First-principles data

Crystal  Space group  Case  Method  Remark  Effective mass of electrons [m_0]  experimental value
InSc3O6  Pm  at 2 GPa  GLLB-SC  -  0.57  -
Pb2ZrTiO6  Pmm2  under biaxial strain of +2.4% in the (010) plane  GGA-PBE  doubtful  0.54  -
BaPb3Al2Nb2O12  I4mm  -  GGA-PBEsol  doubtful  0.41  -
Al6Sb5As  Pm  -3% [100] uniaxial strain  r²SCAN  -  0.23  -
GaAl7As4Sb4  Cm  under biaxial strain of -1.5% in the (100) plane  optB88-vdW  -  0.14  -
GeSi5N8  I-4  under biaxial strain of -2% in the (110) plane  GGA-PBEsol  -  0.61  -
BaSrTi2O6  Fm-3m  -  GGA-PBEsol  -  0.55  -
GeSi11  C2  applied [100]–[010] shear of +1.5%  LDA  doubtful  0.37  -
Ba3Sc2O6  I4/mmm  at the lattice parameters of Ba3In2O6  LDA  -  1.05  -
LaYAlGaO6  R3  -  GGA-PBE  -  0.57  -
ZnCdSeTe  Pmm2  +2% strain along [010], no Poisson relaxation  PBE+D3(BJ)  -  0.07  -
AgI  Fm-3m  -  WC  -  0.27  AgI (phase not stated): electron mass = 0.53 m_e (weighted average over directions)
Sc2PbSnO6  R-3  -  LAK  doubtful  1.36  -
LiPN2  I-42d  -  r²SCAN  -  0.45  -
FeAsCl  Pmn2_1  -  LDA  doubtful  0.79  -
LaScBr4Cl2  Pm  -1.5% [001] uniaxial strain  GGA-PBEsol  doubtful  2.01  -